Cu2HgSiTeS3 (space group Cm), Te vacancy, defect formation energy minimized over growth conditions; r²SCAN with HSE06 band edges; E_form (EF at midgap) 0.58 eV
Cd3SiO5 (space group P4/nmm), N dopant on an O site, 8i site at (0.25, 0.56, 0.3), under the growth conditions most favorable for the defect; r²SCAN with HSE06 band edges; E_form (EF at midgap) 3.45 eV